Simulation summary

| compound | method | remark | energy of substitutional Zn relative to the lowest-energy Zn configuration there [eV] | ΔE(Zn_Rh–V_Rh) vs. the lowest-energy Zn configuration there [eV] |
|---|---|---|---|---|
| bulk diffusion of Zn in fcc Rh | DFT-PBEsol | the same calculation in r2SCAN missed its lab check | 0.00 | 2.00 |